DFT results

Crystal	System	Theory	Remark	Change in adsorption energy from the clean surface (positive if weaker) [eV]
H2O adsorbed on Rh(211) precovered with 1.7 hfac per nm²	1.78 nm² cell, hfac: hexafluoroacetylacetonate	r2SCAN+rVV10//rev-vdW-DF2	the same calculation in rev-vdW-DF2 missed its lab check on clean surfaces; the layer rearranges into a lower form than its reference; the search may have missed a lower arrangement of the layer; the slab's lower magnetic state isn't used; the clean surface's cell may differ in width	-0.41
CHOH adsorbed on N(CH3)2-precovered Mo(110) with 2.7 N(CH3)2 per nm²	1.12 nm² cell	r2SCAN+rVV10//rev-vdW-DF2	the same calculation in rev-vdW-DF2 missed its lab check on clean surfaces; an adsorbed state may be short-lived	-0.03
AlH(CH3)2 on Al/Ni-terminated NiAl(110) with preadsorbed Cp (2.4 nm⁻²)	1.64 nm² cell	optB88-vdW//rev-vdW-DF2	the same calculation in rev-vdW-DF2 missed its lab check on clean surfaces; the layer rearranges into a higher form than its reference, and a lower one may exist; the search may have missed a lower arrangement of the layer; the clean surface's cell may differ in width	-0.01
CH3* on p-cymene-precovered Ru(10-15) (0.6 cymene/nm²)	1.69 nm² cell, cymene: p-cymene	optB88-vdW//rev-vdW-DF2	the same calculation in rev-vdW-DF2 missed its lab check on clean surfaces; the search may have missed a lower arrangement of the layer; the clean surface's cell may differ in width	0.02